DFT results

r2SCAN gives a (001)-oriented InRu<sub>2</sub>P surface [Pmmn] a work function Φ of 3.69 eV.

r2SCAN predicts that a (131)-oriented Mn<sub>3</sub>LiGe<sub>2</sub>Te<sub>6</sub> surface [C2/m] has a work function Φ of 4.73 eV.

r2SCAN gives a (001)-oriented Cr<sub>2</sub>U<sub>2</sub>C<sub>3</sub> surface [C2/m] a work function Φ of 3.46 eV.

r2SCAN+rVV10 gives the (310) surface of Y5SnS4 [I4/m] a work function Φ of 2.94 eV.

PBEsol gives a (01-11)-oriented IrCuTe<sub>2</sub> surface [P-3m1] a work function Φ of 4.62 eV.

r2SCAN gives a (112)-oriented Ni<sub>4</sub>ScLuB<sub>4</sub>C<sub>2</sub> surface [P4/mmm] (ISPIN = 1) a work function Φ of 4.33 eV.

r2SCAN gives a (331)-oriented RhNbTa<sub>2</sub> surface [Fm-3m] a work function Φ of 4.31 eV.

r2SCAN predicts that the (110) surface of Cs6O [I4/mmm] has a work function Φ of 1.73 eV.

r2SCAN predicts that the (01-12) surface of Au2In3 [P-3m1] has a work function Φ of 4.27 eV.

r2SCAN+rVV10 predicts that a (001)-oriented W<sub>3</sub>Ta<sub>2</sub>Ge<sub>2</sub>Si<sub>8</sub> surface [C2] has a work function Φ of 4.21 eV.

r2SCAN predicts that the (210) surface of Ba2MgNbO6 [Fm-3m] has a work function Φ of 5.23 eV.

LDA predicts that a (110)-oriented PtSbSe surface [P2<sub>1</sub>3] has a work function Φ of 5.20 eV.

r2SCAN predicts that a (105)-oriented Ga<sub>8</sub>Cu<sub>2</sub>Na surface [I4/mmm] has a work function Φ of 4.19 eV.

r2SCAN+rVV10 gives a (011)-oriented Hf<sub>2</sub>Si<sub>3</sub> surface [Pmmn] a work function Φ of 4.42 eV.

r2SCAN predicts that a (110)-oriented AgCu<sub>7</sub> surface [Pmmm] has a work function Φ of 4.73 eV.

r2SCAN predicts that a (110)-oriented Ti<sub>3</sub>LiN<sub>4</sub> surface [Pm-3m] has a work function Φ of 3.75 eV.

r2SCAN gives the (310) surface of Ni4BeSi [C2/m] (no spin) a work function Φ of 5.09 eV.

r2SCAN predicts that a (221)-oriented AlNbHf<sub>2</sub> surface [Cmcm] has a work function Φ of 4.22 eV.

r2SCAN predicts that the (131) surface of TiNb2C3 [C2/m] has a work function Φ of 3.62 eV.

r2SCAN+rVV10 predicts that the (013) surface of Pa3C [Immm] has a work function Φ of 3.44 eV.

r2SCAN+rVV10 gives the (111) surface of In3SnO6 [Ia-3] a work function Φ of 3.98 eV.

r2SCAN gives a (102)-oriented Cu<sub>2</sub>SrSi<sub>2</sub> surface [I4/mmm] a work function Φ of 3.16 eV.

r2SCAN gives a (110)-oriented half-Heusler BiNiLu surface (ISPIN = 1) a work function Φ of 3.66 eV.

r2SCAN+rVV10 gives a (11-22)-oriented GaInPtCa<sub>2</sub>As<sub>3</sub> surface [P-6m2] a work function Φ of 4.07 eV.

r2SCAN+D4 predicts that a (01-12)-oriented Al<sub>2</sub>ScC<sub>2</sub> surface [P-3m1] has a work function Φ of 3.60 eV.

r2SCAN predicts that the (10-10) surface of PdHg [P63/mmc] has a work function Φ of 4.64 eV.

r2SCAN predicts that a (001)-oriented Pt<sub>2</sub>PdTa surface [Pmmn] has a work function Φ of 5.12 eV.

r2SCAN gives a (101)-oriented InPd<sub>5</sub>As surface [P4/mmm] a work function Φ of 4.45 eV.

r2SCAN predicts that a (01-12)-oriented Be<sub>3</sub>Ni<sub>2</sub>Co surface [P-3m1] (ISPIN = 1) has a work function Φ of 5.01 eV.

r2SCAN predicts that a (110)-oriented Ta<sub>5</sub>As<sub>4</sub> surface [I4/m] has a work function Φ of 4.02 eV.

r2SCAN gives a (114)-oriented Al<sub>12</sub>Zn<sub>2</sub>CdNi<sub>3</sub> surface [I4<sub>1</sub>/amd] (ISPIN = 1) a work function Φ of 4.40 eV.

r2SCAN predicts that a (40-1)-oriented VB<sub>3</sub> surface [C2/m] has a work function Φ of 4.77 eV.